Calculated properties

PBE+D3(BJ) predicts that Mo4S4SeTe3 (Cm) (-0.8% biaxial strain in the (100) plane) has a lattice constant a of 26.52 Å, a lattice constant b of 3.263 Å, a lattice constant c of 5.635 Å, a density of 6.784 g/cm³, a mean distance to the nearest neighbour of 2.486 Å and a shortest distance from Te to its first shell of neighbours of 2.684 Å.